Cd₂Hg₂MgTe₅ (No. 44)
functional: HSE06 hybrid DFT
calculated E_g (direct): 1.077 eV

AgFe₂SbTe₄ (No. 39), +2.4% biaxial strain in the (001) plane
functional: SevenNet-0 (machine-learned potential)
cell volume per atom: 31.3 Å³ per atom

CoRuCu10 (Cm), Cm order
functional: HSE06 hybrid DFT
total magnetic moment per atom: 0.24 Bohr magnetons per atom

CN₅Zr₆ (No. 12), -1% uniaxial strain along [010]
functional: r2SCAN meta-GGA
DOS near E_F (about ±0.4 eV): 0.274 states/eV per atom
energy relative to the unstrained structure: 1.589 meV/atom
uniaxial tensile stress (negative in compression): -4.028 GPa